According to r²SCAN, YIrZn4 (F-43m) has a distance between nearest zinc atoms of 2.51 Å, an Ir–Zn nearest-neighbor distance of 2.96 Å and an Y–Zn nearest-neighbor distance of 2.97 Å.